Simulation summary

r2SCAN on r2SCAN+rVV10 geometries predicts that reacted HF (split into F (on Hf) and H (on Cl)) on chlorinated monoclinic HfO2(-111) bearing Cl at 2.3 terminal and 6.9 bridging sites per nm² (coverage 0.76 × 10¹⁴ cm⁻²) (remark: other products may be lower) has an adsorbate-induced vacuum level shift relative to the adsorbate-free surface of -0.04 eV.